Computed values

We ran DFT (r2SCAN) on SrCrO4 (strontium chromium oxide) (P21/c) and found that its average electron effective mass is 9.70 m₀.
We ran r²SCAN+U on Ca2MnO3(PO4) (Cm) and found that its average electron effective mass is 3.60 m₀.
We ran r²SCAN+rVV10 on CeSCl (Pbca) and found that its average electron effective mass is 47.00 m₀.
We ran DFT (r2SCAN) on ordered ZnSe0.8S0.2 (P3m1) and found that its average electron effective mass is 0.16 m₀.